DFT results

1. CuAg₂Zn₆ (Cmmm): DFT (r2SCAN) mean Cu Bader volume 14.0 Å³, mean Ag Bader volume 18.0 Å³, mean Zn Bader volume 14.1 Å³
2. BaAlF5 (P212121): DFT (r2SCAN) VB1–VB2 splitting 0.00 eV
3. ammonium heptafluoroprotactinate(V) (P2₁/c): r²SCAN shifted to the HSE06 gap + spin-orbit coupling refractive index along the a axis at 589 nm 1.55, c-axis refractive index at 589 nm 1.57, refractive index nb at 589 nm 1.58
4. rubidium triborate (P2₁2₁2₁): DFT (r2SCAN) modulus of rigidity (G) 21.0 GPa, Young's modulus (Y) 50.3 GPa, Poisson's ratio 0.20, density ρ 2.86 g/cc, bulk modulus −V(∂P/∂V) 20.3 GPa, Ranganathan–Ostoja-Starzewski anisotropy index 2.6
5. Rb₃Li₃Sb₂ (R3̄m): r²SCAN+rVV10 VB1–VB2 splitting 0.00 eV
6. Mn₂Pd₃Pt₄ (C2/m): DFT (r2SCAN) shortest Mn–Pd distance 2.73 angstrom, shortest Mn–Pt distance 2.74 angstrom, shortest Pd–Pt distance 2.74 angstrom
7. La4CuAu2Sb8 (I-42m): r²SCAN+rVV10 absorptive part of the interband relative permittivity at 0.5 eV 24, absorptive part of the interband relative permittivity at 0.75 eV 27, absorptive part of the interband relative permittivity at 1 eV 16, absorptive part of the interband relative permittivity at 1.25 eV 10, absorptive part of the interband relative permittivity at 1.5 eV 10, absorptive part of the interband relative permittivity at 2 eV 13
8. CuMoO4-III (P-1): DFT (r2SCAN) elastic modulus c45 5.9 GPa, elastic modulus c46 -0.5 GPa, elastic modulus c56 -6.7 GPa
9. Hf₅Ga₃B (P6₃/mcm): DFT (r2SCAN) Hf 5d PDOS at EF (states/eV/Hf atom) 0.73, Ga 4s PDOS at EF (states/eV/Ga atom) 0.016, Ga 4p PDOS at EF (states/eV/Ga atom) 0.22, B 2p PDOS at EF (states/eV/B atom) 0.17
10. WMoTe₃Se (P3m1): r²SCAN+rVV10 me* 0.46 mₑ
11. Rh2Pt3 (I4/mmm): DFT (r2SCAN) average spin moment per Rh atom including induced moments 1.2 μ_B
12. Mg₂GaAl (P4/mmm): DFT (r2SCAN) absorptive part of the interband relative permittivity at 3 eV 9.2, absorptive part of the interband relative permittivity at 5 eV 1.6
13. LuFe2 (P63/mmc): DFT (r2SCAN) absorptive part of the interband relative permittivity at 3 eV 13, absorptive part of the interband relative permittivity at 5 eV 5.9
14. LaMg2GaSn (I4mm): DFT (r2SCAN) average Bader charge of La 1.41 e, average Bader charge of Mg 1.43 e, average Bader charge of Ga -2.18 e, average Bader charge of Sn -2.09 e
15. Ta₂Fe₃Co (R3̄m): DFT (r2SCAN) normalized volume derivative of the magnetic moment, (V/M)(dM/dV) 1.55, bulk modulus −V(∂P/∂V) 203 GPa
16. AgBiSnSe₃ (P2₁/m): r²SCAN+rVV10 density ρ 7.11 g/cc
17. Rb₂HfH₆ (Ama2): r²SCAN + spin-orbit coupling magnitude of the valence-band spin splitting 0.00 meV, conduction band spin-splitting energy 8 meV, spin-splitting parameter α of the conduction band 0.20 eV Å
18. CaIrZnSn (Cmc2₁): DFT (r2SCAN) modulus of rigidity (G) 32.0 GPa, Young's modulus (Y) 83.2 GPa, Poisson's ratio 0.30, density ρ 8.45 g/cc, bulk modulus −V(∂P/∂V) 65.0 GPa, Ranganathan–Ostoja-Starzewski anisotropy index 1.3
19. RbNaPdAs (P2₁/m): hybrid DFT (HSE06) max abs(m) in Pd atomic spheres 0.17 μ_B, max abs(m) in As atomic spheres 0.14 μ_B
20. ScMg₄Pt₅ (P4/mmm): DFT (r2SCAN) V/N 16.0 Å³/atom
21. TlP15 (P-1): r²SCAN+rVV10 principal EFG component Vzz at the Tl site -9.13 ×10²¹ V/m², asymmetry parameter of the electric field gradient at Tl 0.41
22. TmPdAs (Pnma): DFT (r2SCAN) normalized first moment of the occupied As 4p projected density of states about EF -4.11 eV
23. ZrPd9Au2 (P4/mmm): DFT (r2SCAN) theoretical band gap 0.00 eV
24. RbSr₂LaBr₈ (P2/m): hybrid DFT (HSE06) theoretical direct band gap 5.20 eV, theoretical electronic band gap Eg with SOC included 5.11 eV, theoretical direct gap Eg,dir with spin-orbit coupling included 5.14 eV
25. Ca4CuAuN2 (Amm2): hybrid DFT (HSE06) theoretical electronic band gap Eg with SOC included 0.00 eV
26. Cs₃Na₂Sb₄ (C2/m): r²SCAN+rVV10 closest Sb–Sb contact distance 2.80 angstrom, shortest Na–Sb distance 3.17 angstrom, shortest Cs–Sb distance 3.79 angstrom
27. Cs2RbNp3O12 (R-3m): DFT (r2SCAN) theoretical direct band gap 1.20 eV, theoretical electronic band gap Eg with SOC included 0.79 eV
28. Sc12Co6Si (Im-3): DFT (r2SCAN) mean Sc Bader volume 13.6 Å³, mean Co Bader volume 23.4 Å³, mean Si Bader volume 37.3 Å³
29. Ti₅RhIr₄ (P4/mmm): DFT (r2SCAN) L* (CIELAB colour) 78, CIELAB a* (+ red, − green) -1, CIELAB b* 0.00, chroma C* 1
30. RbAu(SO4)2 (C2/m): r²SCAN shifted to the HSE06 gap direct absorption onset at α = 1 μm⁻¹ 3.39 eV, theoretical excess of the optical onset over the energy gap 0.42 eV, direct absorption onset at α = 10 μm⁻¹ 3.42 eV, direct absorption coefficient at 589 nm 0.00 per μm, ideal solar cell efficiency η (thickness L = 0.5 μm, direct absorption) 2.1 %
31. HfRh4 (I4/m): DFT (r2SCAN) V/N 14.9 Å³/atom
32. C₂H₂O₄·2H₂O (P2₁/c): r²SCAN+rVV10 average Bader charge of C 1.76 e, average Bader charge of H 0.66 e, average Bader charge of O -1.24 e